Simulation summary

rhombohedral ordered InAl0.5Ga0.5O3 in R3 | rSCAN (remark: doubtful: it includes the strain energy of another functional's geometry) | energy relative to the composition-weighted average of InGaO3 and InAlO3 in their R3c forms 2.949 meV atom⁻¹